unsupported w-ZnO(10-10) film (P6_3mc, 6 cation layers), pristine surfaces, ε_biaxial = -2% / r²SCAN+rVV10 (remark: not checked against measurements) / in-plane stress along the cell's 3.17 Å edge (of the equally strained bulk crystal, positive if tensile) -3.35 GPa / in-plane stress perpendicular to the cell's 3.17 Å edge (of the equally strained bulk crystal, positive if tensile) -3.77 GPa / in-plane shear stress magnitude along the cell's 3.17 Å edge (of the equally strained bulk crystal) 0.01 GPa / surface stress along the cell's 3.17 Å edge (positive if tensile) -1.78 N/m / surface stress perpendicular to the cell's 3.17 Å edge (positive if tensile) -1.11 N/m / magnitude of the shear surface stress along the cell's 3.17 Å edge 0.01 N/m